Computed values

formula, space group, theory, refractive index n (HSE06), birefringence at the HSE06 level
cubic Mg3NiO4, "Pm-3m, No. 221", "HSE06, on the structure from r2SCAN+U, of the electrons alone, at long wavelengths", 1.882, 0.000
orthorhombic Be2PN3, "Cmc21, No. 36", "HSE06, on the structure from r2SCAN, of the electrons alone, at long wavelengths", 2.072, 0.048
trigonal SrNiTeO6, "P312, No. 149", "HSE06, on the structure from r2SCAN+U, of the electrons alone, at long wavelengths", 2.069, 0.442
orthorhombic ordered Sn0.5Ge0.5O2, "Cmmm, No. 65", "HSE06, on the structure from rev-vdW-DF2, of the electrons alone, at long wavelengths", 2.011, 0.094
monoclinic TmCuW2O8, "P2/c, No. 13", "HSE06, on the structure from r2SCAN, of the electrons alone, at long wavelengths", 2.262, 0.276